compound & symmetry & case & theory & remark & result \\
\hline
orthorhombic VWB$_{2}$ & Amm2, #38 & external pressure of 10 GPa & r2SCAN & - & DOS within ~0.2 eV of E$_{F}$ 0.405 states/eV per atom; average Fermi velocity 5.123 10⁵ m/s \\
MgScAu2 & Fm-3m & - & r2SCAN & - & DOS within ~0.2 eV of E$_{F}$ 0.480 states/eV per atom; average Fermi velocity 7.890 10⁵ m/s; direction-averaged Drude plasma frequency 6.721 eV; ρ$_{0λ}$ averaged over transport directions 9.272 10⁻¹⁶ Ω m² \\
cubic TiIr$_{2}$In & Fm$\bar{3}$m, #225 & - & r²SCAN+rVV10 & - & DOS within ~0.2 eV of E$_{F}$ 1.166 states/eV per atom; average Fermi velocity 2.106 10⁵ m/s \\
tetragonal TiZrTa$_{2}$Ge$_{2}$ & I4mm, #107 & - & LDA & - & DOS within ~0.2 eV of E$_{F}$ 0.537 states/eV per atom \\
monoclinic Mn$_{5}$Al$_{2}$ & C2/m, #12 & external pressure of 6 GPa & PBEsol & - & DOS within ~0.2 eV of E$_{F}$ 0.917 states/eV per atom \\
tetragonal ZrTiN$_{2}$ & P4/mmm, #123 & - & PBEsol & - & DOS within ~0.2 eV of E$_{F}$ 0.410 states/eV per atom; average Fermi velocity 7.340 10⁵ m/s; direction-averaged Drude plasma frequency 7.834 eV; in-plane Drude plasma frequency 7.808 eV; Drude plasma frequency for light polarized along c 7.885 eV; ρ$_{0λ}$ averaged over transport directions 6.383 10⁻¹⁶ Ω m² \\
tetragonal HfAg$_{2}$ & P4/nmm, #129 & - & HSE06 & doubtful & DOS within ~0.2 eV of E$_{F}$ 0.235 states/eV per atom \\
monoclinic Ni$_{2}$CuZn & C2/m, #12 & - & PBEsol+SOC & - & DOS within ~0.2 eV of E$_{F}$ 0.726 states/eV per atom; largest local spin magnetic moment μ$_{spin}$ 0.025 μ_B \\
orthorhombic Au$_{3}$SF$_{2}$ & Immm, #71 & uniaxial strain ∥ [100]: +2.4%, transverse dimensions constant & PBEsol+D3(BJ) & - & DOS within ~0.2 eV of E$_{F}$ 0.254 states/eV per atom \\
rhombohedral Sc$_{2}$Au$_{3}$In$_{2}$ & R$\bar{3}$m, #166 & fixed Sc$_{2}$Rh$_{3}$In$_{2}$ cell & HSE06 & - & DOS within ~0.2 eV of E$_{F}$ 0.449 states/eV per atom \\
hexagonal Ti$_{2}$ZnN & P6$_{3}$/mmc, #194 & - & r²SCAN+rVV10 & - & DOS within ~0.2 eV of E$_{F}$ 0.490 states/eV per atom \\
hexagonal InScAu$_{2}$Si$_{2}$ & P$\bar{6}$m2, #187 & - & LDA & - & DOS within ~0.2 eV of E$_{F}$ 0.388 states/eV per atom \\
orthorhombic NbPt$_{2}$ & Immm, #71 & - & LDA & - & DOS within ~0.2 eV of E$_{F}$ 0.550 states/eV per atom; average Fermi velocity 6.118 10⁵ m/s \\
tetragonal Ru$_{2}$AuAl$_{3}$ & P4/mmm, #123 & fixed Ru$_{2}$CuAl$_{3}$ cell & rSCAN & - & DOS within ~0.2 eV of E$_{F}$ 0.207 states/eV per atom \\
Sc3RuAl3Sn2 & P-62m & - & HSE06 & - & DOS within ~0.2 eV of E$_{F}$ 0.203 states/eV per atom \\
hexagonal TiBC & P6$_{3}$/mmc, #194 & - & r2SCAN & - & DOS within ~0.2 eV of E$_{F}$ 0.481 states/eV per atom; direction-averaged Drude plasma frequency 6.613 eV; in-plane Drude plasma frequency 6.536 eV; Drude plasma frequency for light polarized along c 6.765 eV; ρ$_{0λ}$ averaged over transport directions 6.449 10⁻¹⁶ Ω m²; basal-plane ρλ 6.746 10⁻¹⁶ Ω m² \\
YHfIn2 & P4/mmm & - & PBEsol & - & DOS within ~0.2 eV of E$_{F}$ 0.807 states/eV per atom; average Fermi velocity 3.574 10⁵ m/s; direction-averaged Drude plasma frequency 4.107 eV; in-plane Drude plasma frequency 3.673 eV; Drude plasma frequency for light polarized along c 4.859 eV; ρ$_{0λ}$ averaged over transport directions 14.55 10⁻¹⁶ Ω m² \\
monoclinic AuGa$_{2}$AlSb$_{4}$ & C2/m, #12 & - & SCAN+rVV10 & - & DOS within ~0.2 eV of E$_{F}$ 0.455 states/eV per atom \\
orthorhombic TiZrB$_{2}$ & Amm2, #38 & - & OFR2 & - & DOS within ~0.2 eV of E$_{F}$ 0.652 states/eV per atom; average Fermi velocity 3.308 10⁵ m/s \\
rhombohedral In$_{5}$N$_{4}$P & R3m, #160 & - & r²SCAN-L & - & DOS within ~0.2 eV of E$_{F}$ 0.068 states/eV per atom \\
Hf8CN & Fm-3m & - & TPSS & - & DOS within ~0.2 eV of E$_{F}$ 1.094 states/eV per atom \\
orthorhombic Ag$_{4}$Zn$_{2}$Ge & Cmmm, #65 & - & r2SCAN & - & DOS within ~0.2 eV of E$_{F}$ 0.162 states/eV per atom \\
ErFe2Si2 & #139 & biaxially strained by -1% in the (001) plane & HSE06 & doubtful & DOS within ~0.2 eV of E$_{F}$ 0.208 states/eV per atom \\
monoclinic SiSe$_{2}$F$_{5}$ & C2/m, #12 & - & r²SCAN+D3(BJ) & - & DOS within ~0.2 eV of E$_{F}$ 0.111 states/eV per atom \\